First-principles data

1. PtAu (R-3m): BEEF-vdW atomic volume 17.1 Å³/atom
2. NbAg4 (I4/m): WC (remark: doubtful: it includes the strain energy of another functional's geometry) formation energy from the elements 0.27 eV per atom
3. Cu2Si (Immm): vdW-DF2 (remark: doubtful: it relaxed to a cell whose proportions differ from the given one's by over 8%) atomic volume 14.0 Å³/atom
4. ScGaAlN3 (Imm2): DFT (r2SCAN) (remark: without LO-TO splitting) ω_max(Γ) 653 cm^-1
5. Na2PbSnCl6 (R3): DFT (r2SCAN) computed electronic band gap 3.73 eV
6. Li2GaAlSe4 (I-42m): DFT (PBEsol) formation energy from the elements -0.95 eV per atom
7. CaIn2Si2 (P-3m1): SCAN computed electronic band gap 0.00 eV
8. Al2Ga2P2AsSb (Pmm2): GFN1-xTB (tight binding) atomic volume 23.1 Å³/atom